{"compound": "amorphous-phase InGaZnO4", "system": "Ga atom (bonded to 4 O; 3.22 Å from the defect) at interstitial H (charge -1; as H on metal; nearest metals Ga at 1.7 Å, Zn at 1.7 Å, Zn at 2.8 Å, Ga at 3.1 Å and Zn at 3.2 Å)", "method": "HSE06 on r2SCAN geometries", "remark": "such values missed their lab check; a learned potential made the glass; usually not the lowest form at this charge", "quadrupole coupling C_Q of ⁷¹Ga [MHz]": 13.1}